Simulation summary

Formula; Space group; System; Theory; Remark; Result
Ba2BiInSe5; Cmc21; Ba vacancy, site 4a at 0 0.13 0.37; r2SCAN+rVV10 with HSE06 band edges; further charges may be stable; "transition level above valence band (+2/-2) 0.51 eV; transition level below conduction band (+2/-2) 1.27 eV"
wurtzite zinc oxide; -; lithium–sodium complex (Li(Zn)–Na(Zn)); PBE0; "a level of Li_Zn(0) may be missing; Li_Zn probably holds its hole too weakly here; a level of Na_Zn may be missing"; binding energy (positive if they attract) (Li_Zn(0) + Na_Zn(-1) → Li_Zn–Na_Zn(-1)) 0.40 eV